DFT results

With Boltzmann equation in r2SCAN, with Ge's mass set to 47.9, we obtain for tetragonal Sr₃Ge₂O₇ in I4/mmm, No. 139 (temperature: 300, mass of: Ge, mass: 47.9) a relative coherence contribution to the lattice thermal conductivity at 300 K (BTE, r2SCAN, one element's mass changed) of 6.59 %, a four-phonon contribution to the total scattering rate of heat-carrying phonons at 300 K with one element's mass modified (BTE, r2SCAN) of 6.0 %, a mean free path above which phonons carry half of the heat at 300 K (Boltzmann transport equation, r²SCAN, altered mass for one element) of 30.2 nm, a lattice thermal conductivity along the a axis at 300 K from the Boltzmann transport equation in r2SCAN with the atomic mass of one element changed of 9.64 W/(m K), a b-axis lattice thermal conductivity at 300 K (BTE, r2SCAN) with the atomic mass of one element changed of 9.64 W/(m K) and a κL along c at 300 K (r2SCAN BTE, mass of one atomic species changed) of 5.39 W/(m K).
With r²SCAN, we obtain for orthorhombic Cd₂Au₃Ba in Pnma, No. 62 a mass per unit volume of 10.59 g/cm3, an energy relative to competing phases of 6 meV per atom, a cohesive energy per atom of 2.93 eV per atom and a DOS(EF) of 0.35 per eV per atom.
With r²SCAN, we obtain for orthorhombic GaZnAg₂ in Imm2, No. 44 a shear elastic modulus of 37 GPa and a Young modulus of 98 GPa.
With r²SCAN, we obtain for BaPd2Sn in Pnma a mass per unit volume of 7.94 g/cm3, an energy relative to competing phases of 30 meV per atom and a DOS(EF) of 0.46 per eV per atom.